* CuRhSnS₄(110) surface in No. 74, terminated by half a plane of Cu over S, from the bulk band edges: r²SCAN ionization potential 5.5 eV
* Ba₃AlAs₃(100) surface in No. 64, terminated by 2 Ba over 2 As, from the bulk band edges: r2SCAN+rVV10 ionization potential 3.1 eV
* CaSi₂B₂O₈(001) surface in No. 2, terminated by O over O and O, from the bulk band edges: HSE06 ionization potential 8.6 eV
* Zn3BeS4 in P-43m, (310) surface, ending in Zn (out of ZnBe) over S (out of Zn2S2), ZnBe, S, ZnS2 (out of Zn2S2) and S, from the bulk band edges: r²SCAN ionization potential 5.8 eV
* In(SeO3)(OH) in P-1, (001) surface, ending in 2 O over Se, from the bulk band edges: r²SCAN ionization potential 7.5 eV
* rhabdophane-type NdPO₄(21-30) surface, terminated by O (out of NdPO₆) over O, NdP (out of Nd₂P₂O₂), O, 3 O (out of NdPO₆), O, O, Nd₂P₂O (out of Nd₂P₂O₂) and O, from the bulk band edges: HSE06 (remark: 4f levels left out) ionization potential 8.6 eV
* BaLaAgTe₃(010) surface in No. 63, terminated by Ba over 2 Te, from the bulk band edges: r2SCAN+rVV10 ionization potential 3.4 eV
* GeAs₂Se₄(10-17) surface in No. 166, terminated by Se over GeAs₂Se₂, from the bulk band edges: HSE06 ionization potential 5.0 eV